MnRuAs (space group P63/mmc) | r²SCAN | net magnetic moment 1.2 μB/atom; vs measured: MnRuAs (Fe2P type, P-62m): saturation moment per atom 1.3 μB
MgCu2-type YPt2 | GGA-PBEsol | net magnetic moment 0.0 μB/atom
CuCoO2 (space group P63/mmc) | r²SCAN+U | net magnetic moment 0.0 μB/atom
Sc3CdN (space group Pm-3m) | GGA-PBEsol | net magnetic moment 0.0 μB/atom